formula; case; theory; remark; minimum segregation energy over all sites, relative to a substitutional site in bulk Cu (negative if bound) [eV]
Bi segregant at the Σ11 (332)[1-10] STGB in fcc Cu; area per solute atom of 1.20 nm²; GGA-PBEsol; the same calculation in r2SCAN missed its lab check; -1.14